Computed values

Crystal  Symmetry  Case  Method  Film's refractive index n at 2000 nm  Film's extinction coefficient k at 2000 nm
Hf3TiO2N4  Ibca  gap: HSE06, wavelength: 2000, pitch: 900, height: 1000  r2SCAN with the gap of HSE06, with independent particles  2.67  0.00